When Ta2FeAl3 in P63/mmc is calculated with DFT-r2SCAN, the density is 9.29 g/cm³, the energy above competing phases is -40 meV/atom, the cohesive energy is 5.60 eV/atom and the states at Fermi level is 0.36 per eV per atom.
We ran DFT-r2SCAN on Ru4Tl4O13 in F-43m, cubic and found that its density is 8.86 g/cm³, its energy above competing phases is 3 meV/atom, its cohesive energy is 4.41 eV/atom and its states at Fermi level is 0.37 per eV per atom.
When Zr2ON2 in P1, triclinic (no spin) is calculated with DFT-r2SCAN, the density is 5.76 g/cm³ and the cohesive energy is 7.17 eV/atom.
We ran DFT-r2SCAN on Al4Co2YCa in P21/m, monoclinic and found that its density is 4.09 g/cm³, its cohesive energy is 4.14 eV/atom and its states at Fermi level is 0.679 per eV per atom.
We ran DFT-r2SCAN on Nb2LiRbO4 in P-3m1, trigonal and found that its density is 6.17 g/cm³, its energy above competing phases is 87 meV/atom and its cohesive energy is 5.69 eV/atom.
When AlW2B2 in Pmmn, orthorhombic is calculated with DFT-r2SCAN, the density is 12.50 g/cm³, the energy above competing phases is 9 meV/atom, the cohesive energy is 6.72 eV/atom and the states at Fermi level is 0.23 per eV per atom.
When Ag48PbS23 in Amm2 is calculated with r2SCANh, the density is 6.76 g/cm³.
We ran DFT-r2SCAN on FeZrSb in F-43m, cubic and found that its density is 7.59 g/cm³, its energy above competing phases is 118 meV/atom, its cohesive energy is 4.71 eV/atom and its states at Fermi level is 0.38 per eV per atom.
When MnP-type NiSi is calculated with DFT-r2SCAN, the density is 6.06 g/cm³, the energy above competing phases is -28 meV/atom, the cohesive energy is 5.14 eV/atom and the states at Fermi level is 0.25 per eV per atom. In the lab, NiSi (Pnma) shows a density of 5.86 g/cm³ (B31 (MnP type)).
We ran DFT-r2SCAN on Ni4Be2Zn2Si in I4mm and found that its density is 7.29 g/cm³, its energy above competing phases is 85 meV/atom, its cohesive energy is 4.08 eV/atom and its states at Fermi level is 0.41 per eV per atom.
When Sc4ON3 in P4/mmm is calculated with DFT-r2SCAN, the density is 4.39 g/cm³, the energy above competing phases is 19 meV/atom, the cohesive energy is 6.66 eV/atom and the states at Fermi level is 0.16 per eV per atom.
When Ti4C3As in P63/mmc, hexagonal is calculated with DFT-r2SCAN, the density is 5.38 g/cm³, the cohesive energy is 6.55 eV/atom and the states at Fermi level is 0.458 per eV per atom.
When Co4La3Si2B2Br in I-4m2, tetragonal (no spin) is calculated with DFT-r2SCAN, the density is 6.23 g/cm³, the cohesive energy is 5.14 eV/atom and the states at Fermi level is 0.55 per eV per atom.
When TaRe2C in I4/mmm is calculated with DFT-r2SCAN, the density is 17.80 g/cm³, the energy above competing phases is 126 meV/atom, the cohesive energy is 7.82 eV/atom and the states at Fermi level is 0.51 per eV per atom.
When W4NiSi8P16 in R3m (no spin) is calculated with r2SCAN+rVV10, the density is 4.84 g/cm³ and the cohesive energy is 4.89 eV/atom.
When AlZn2AgTe4 in P-42m, tetragonal is calculated with r2SCAN+rVV10, the density is 5.52 g/cm³, the energy above competing phases is 23 meV/atom and the cohesive energy is 2.98 eV/atom.
We ran r2SCAN+rVV10 on Al2ZnGeAs4 in I-4, tetragonal and found that its density is 4.54 g/cm³, its energy above competing phases is 16 meV/atom and its cohesive energy is 3.58 eV/atom.
We ran DFT-r2SCAN on Ti3MgCN3 in Pm-3m, cubic and found that its density is 4.78 g/cm³, its energy above competing phases is -9 meV/atom, its cohesive energy is 6.26 eV/atom and its states at Fermi level is 0.15 per eV per atom.
We ran r2SCAN+rVV10 on InKTe2 in R-3m, rhombohedral and found that its density is 5.08 g/cm³, its energy above competing phases is 108 meV/atom and its cohesive energy is 2.92 eV/atom.
We ran r2SCAN+rVV10 on beta-AlAgO2 and found that its density is 5.50 g/cm³, its energy above competing phases is 103 meV/atom and its cohesive energy is 5.27 eV/atom.
We ran DFT-r2SCAN on Ti3Pr2O9 in P-3c1, trigonal and found that its density is 5.48 g/cm³ and its energy above competing phases is 45 meV/atom.
We ran DFT-r2SCAN on Mg4KP3 in P4/mmm, tetragonal and found that its density is 2.00 g/cm³, its energy above competing phases is 40 meV/atom and its cohesive energy is 3.01 eV/atom.
We ran r2SCAN+rVV10 on Mo3Ga3Ge2As in Fdd2 and found that its density is 8.84 g/cm³, its cohesive energy is 4.41 eV/atom and its states at Fermi level is 0.539 per eV per atom.
When Hf22N23 in P-3m1, trigonal is calculated with DFT-r2SCAN, the density is 13.05 g/cm³, the energy above competing phases is 181 meV/atom, the cohesive energy is 7.29 eV/atom and the states at Fermi level is 0.23 per eV per atom.